At the r²SCAN+rVV10 level, a gain peak (mostly the C-C stretch of CH3 bonded to C) in the infrared difference spectrum (after less before, reacting groups only, field normal to the surface, 20 cm-1 line width) of the step O-H* + Ru(EtCp)(dmpd) → O-Ru(dmpd)* + EtCpH (dmpd = 2,4-dimethylpentadienyl) on α-cristobalite SiO2(101) slab bearing 4.9 single silanols (≡Si-OH) per square nanometer of surface (1.6 nm² cell) (remark: such values missed their lab check in r2SCAN+rVV10; the product may have lower forms) shows a harmonic frequency of 1301 cm^-1.

According to r²SCAN+rVV10, an unsupported 8-cation-layer Hf0.5Zr0.5O2 (011) slab cleaved from the antipolar Pbca phase (indexed on a 10.0 × 5.2 × 5.1 Å cell, Hf and Zr in alternate planes, with 3 H2O taken up on each face per 73 Å² cell) (remark: not checked against measurements; sensitive to the arrangement of H) has an average bond length of 3-fold coordinated O at the surface with the higher vacuum level of 2.13 Å, an average partial charge (Bader) of O with cation coordination number 3 at the higher-vacuum-level termination of -1.32 e, an avg. bond length of OH bound to 1 cation (higher-E_vac face) of 1.99 Å, an average partial charge (Bader) on OH attached to 1 cation on the face where the vacuum level is higher of -0.66 e, a ⟨d(OH–cation)⟩ for OH shared by 2 cations (higher-vacuum-level surface) of 2.17 Å and an average Bader charge of OH bonded to 2 cations on the surface with the higher vacuum level of -0.69 e.

According to PBE0-D3(BJ)/SMD//B3LYP-D4, the F⁻ pathway for Si–O cleavage of the SiO_xN_y model cluster Si(OH)3-OSi(NH2)3 in water (3 further explicit waters, etchant at 1 mol/L, associative path) (remark: this method missed its lab check) has a G(reactant complex) − G(separated reactants) at 25 °C of 7.7 kJ mol⁻¹, a relative Gibbs energy of TS1 (Si-F formation, 25 °C, separated reactants taken as zero) of 49.4 kJ mol⁻¹, a G(adduct intermediate) − G(separated reactants) at 25 °C of 34.6 kJ mol⁻¹, a Gibbs energy of the Si–O cleavage transition state (TS2) at 25 °C measured from the reactants at infinite separation of 58.3 kJ mol⁻¹ and a free energy of the product complex with respect to the isolated reactants at 25 °C of 22.8 kJ mol⁻¹.

At the GGA-PBEsol level, the band of the bend of OH bonded to two Hf (the 2nd highest in wavenumber of 3 such; one mode per cell) at the reacting site after the step O-H* + Si2Cl6 → O-Si(SiCl3)Cl2* + HCl (SiCl3 = trichlorosilyl) on hydroxylated m-HfO2(-111) with 2.3 terminal and 2.3 bridging OH groups per nm² (1.3 nm² cell) (remark: not checked against measurements; the product may have lower forms) shows an infrared intensity per cell for polarization perpendicular to the surface of 0.3 km/mol.

According to r²SCAN, Cd on Ga's site next to Zn on Ga's site in wurtzite GaN (space group P63mc) (net spin 1 μB at charge -1 and 0 μB at charge -2, in a metastable form at charge -2) (remark: the pair isn't bound at some charges; this method missed its lab check) has a (−2/−1) CTL above the VBM of 0.94 eV and a (−2/−1) CTL below the CBM of 1.42 eV.

According to RPBE//rev-vdW-DF2, the reaction SiH3N(CH3)2* → N(CH3)2* + SiH3* on Si-terminated NiSi2(111) precovered with 3.5 N(CH3)2 per nm² (1.15 nm² cell) (remark: the layer rearranges into a higher form than its reference, and a lower one may exist) has a transition-state energy referenced to the vapour-phase reactant of 3.13 eV.

At the HSE level, Si on Ge's site in free-standing monolayer GeSe (puckered) (remark: such sites, shapes and spins missed their lab check) shows an overall spin moment when the charge is 0 of 0.0 μ_B, a minimum Si–Se distance for defect charge 0 of 2.42 Å, a Bader (QTAIM) charge of the Si atom, q = 0 of 1.00 e, an overall spin moment when the charge is -1 of 1 μ_B, a minimum Si–Se distance for defect charge -1 of 2.25 Å and a Bader (QTAIM) charge of the Si atom, q = -1 of 1.51 e.

At the DD-PBE0 level, amorphous indium gallium zinc oxide (In:Ga:Zn = 1:3:2 in atomic ratio) with interstitial hydrogen (168-atom sample no. 3, Fermi level at the conduction band minimum, against ½H2) (remark: a learned potential made the glass; not checked against measurements; includes a lasting rearrangement of the glass) shows a formation energy of the charge -1 defect at its most stable site as an OH group with two electrons trapped alongside of -0.40 eV.

According to r²SCAN molecular dynamics, one impact of a neutral 25 eV Ar atom on Si(100)-(2×1), with one H on each dimer atom, after adding 5.1 HF per nm² (incident along the normal, aimed at a point 0.1 Å from the highest Si atom, on a line that passes 1.17 Å from H 1.0 Å above the top and 1.29 Å from H 0.5 Å above the top, slab at 0 K, depths below the host's highest atom, negative above it) (remark: one trajectory, not a mean) has a projectile nearest-neighbour distance after 60.7 fs of 3.08 Å, a projectile nearest-neighbour distance after 100.8 fs of 2.82 Å, a projectile nearest-neighbour distance after 181.4 fs of 2.64 Å, a projectile nearest-neighbour distance after 262.3 fs of 2.59 Å, a projectile nearest-neighbour distance after 302.6 fs of 2.72 Å and a projectile nearest-neighbour distance after 384 fs of 3.29 Å.

At the PBE0-D3(BJ)/SMD//B3LYP-D4 level, the Si(GeH3)(SiH3)(OH)-GeH3 + H2O2 reaction in water (Si–Ge bond oxidation, cluster model of SiGe) (3 further explicit waters, etchant at 1 mol/L, multistep oxidation) (remark: this method missed its lab check; in ωB97M-V/SMD it lies below a neighboring minimum, so is no barrier from that side) shows a relative Gibbs energy of TS1 (Si-O bond forming and H transfer, 25 °C, separated reactants taken as zero) of 67.9 kJ mol⁻¹.

At the r²SCAN ΔSCF on r²SCAN+rVV10 geometries level, a surface In atom (bonded to 5 O, and to 2 O of the adsorbate; 1.5 Å below the adsorbate-free surface's top heavy atom) beside reacted hexafluoroacetylacetone (enol) (split into C5HF6O2 (on In) and H (on O)) on fluorinated bixbyite In2O3(111) surface (3.4 bridging F/nm²) (coverage 0.56 per nm²) (remark: its lab check passed, but had no case like this; other products may be lower) shows an indium 3d5/2 core-electron binding energy shift (ΔCEBE) from the same level in the substrate of 0.77 eV, an In 3d5/2 core-level shift excluding final-state screening, relative to the same line of the substrate of 0.66 eV and an In 3d5/2 final-state shift vs. the substrate line of 0.11 eV.

At the r²SCAN ΔSCF on HSE06 geometries level, an O atom (bonded to 4 Al at 1.79 to 2.08 Å; 2.5 Å from the defect's centre; 2.9 Å into the amorphous Al2O3 from the interface) at an O vacancy (charge +2; 3.5 Å into the amorphous Al2O3 from the interface) in a stack of Al2O3 on Ge(001) (remark: atoms' shifts narrowly missed their lab check; one small model of the interface; includes a wider rearrangement of the stack) shows a ΔBE (O 1s, same atom, with defect minus without) of 2.39 eV.